First-principles data

Within rev-vdW-DF2, the band of the Si-O stretch of OH bonded to Si (mixed with the bend of OH bonded to Si; motion of the slab's own bonds; 3 modes per cell) at the reacting site before the step Hf-O-H* + HfCl4 → Hf-O-HfCl3* + HCl (earlier: HfCl4 binds at O-H and loses Cl as HCl, then H2O replaces the grafted group's Cl with OH, releasing HCl (three times)) on α-cristobalite SiO2(101) with a single-silanol density of 4.9 nm⁻² (1.6 nm² cell) (remark: such values missed their lab check in r2SCAN+rVV10) is found to have an intensity-weighted mean harmonic frequency of 911 cm⁻¹.
The band of the skeletal bend at Mo bonded to five C and O (mixed with the skeletal bend at O bonded to C and Hf; skeletal bend at C bonded to Mo and O; the 3rd highest in wavenumber of 3 such; one mode per cell) at the reacting site after the step Mo(CO)6 → Mo(CO)5* + CO on hydroxylated monoclinic HfO2(-111) slab carrying 2.3 bridging and 2.3 terminal OH groups per square nanometer (1.3 nm² cell) was studied in r2SCAN+rVV10 (remark: such values missed their lab check in r2SCAN+rVV10; the product may have lower forms), where its wave number (harmonic) equals 558 cm⁻¹ and its ν̃_harm with H replaced by ²H equals 559 cm⁻¹.
Zn on Al's site next to interstitial H in α-Al2O3 in R-3c (charge 0, C1 symmetry, local vibrational mode: the 2nd highest of 3, a bend or wag of H across its bond to O) was studied in r²SCAN, where its wave number within the harmonic approximation equals 1288 cm⁻¹ and its ω_harm (defect H → D) equals 936 cm⁻¹.
The band of the Ge-H stretch of GeH bonded to Ge and two Si (one mode per cell) at the reacting site after the step Si-H* + Hf(NMe2)4 → Si-Hf(NMe2)3* + HNMe2 on Si0.5Ge0.5(100)-(2×1), with one H on each dimer atom (1.2 nm² cell) was studied in GGA-PBEsol (remark: one random arrangement of the alloy; the product may have lower forms), where its wave number (harmonic) equals 1978 cm⁻¹.
The C–O complex (C_Si–O_N) in β-Si3N4 (charge +1, Cs symmetry, local vibrational mode: the 2nd highest of 3) was studied in HSE06 at r2SCAN's lattice, where its wave number within the harmonic approximation equals 1238 cm⁻¹.
The S–N complex (S_Si–N_i) in Si (charge +1, Cs symmetry, local vibrational mode: the highest of 3) was studied in PBEsol at r2SCAN's lattice, where its harmonic wavenumber for a supercell of 64 lattice sites with single-k-point sampling equals 1027 cm⁻¹.
O on P's site next to Zn on Ga's site in zinc-blende GaP in F-43m (charge 0, C3v symmetry, local vibrational mode: the 2nd highest of 2, in a phonon gap) was studied in PBEsol at r2SCAN's lattice (remark: its lab check passed, but had no case like this), where its harmonic wavenumber for a supercell of 64 lattice sites with single-k-point sampling equals 267 cm⁻¹.
The band of the N-H stretch of hydrogen-bonded NH3 bonded to Al (the higher in wavenumber of 2 such; 3 modes per cell) on AlN(0001), with NH2 on three in four of the top Al atoms and NH3 on the rest (1.0 nm² cell) was studied in rev-vdW-DF2 (remark: the slab has an unscreened polarization field), where its intensity-weighted mean harmonic frequency equals 3106 cm⁻¹.
Within GGA-PBEsol, the band of the scissor of GeH2 bonded to two Ge (2 modes per cell) at the reacting site before the step H* + H* → H2(g) (with both atoms from the first of two neighbouring top atoms that aren't dimerised (GeH-H and GeH-H); each site atom also has an outer H) on H:Ge(001)-2×1 (2.6 nm² cell) is found to have an intensity-weighted mean harmonic frequency of 794 cm⁻¹.